Crystal & Case & Theory & Remark & Result \\
\hline
Hf₀.₅Zr₀.₅O₂ with the monoclinic P21/c crystal structure & clamped to the polar phase's (011) plane at -1% biaxial strain, in its own lowest orientation, one quasi-random Hf16Zr16O64 cell & r2SCAN+rVV10 & - & ⟨Z*⟩ of Hf 5.22 e; ⟨Z*⟩ of Zr 5.28 e; ⟨Z*⟩ of O -2.62 e \\
HfO₂ with the monoclinic P21/c crystal structure & clamped to the polar phase's (101) plane at 0% biaxial strain, in its own lowest orientation & r2SCAN+rVV10 & the monoclinic phase is strongly distorted & ⟨Z*⟩ of Hf 5.28 e; ⟨Z*⟩ of O -2.64 e \\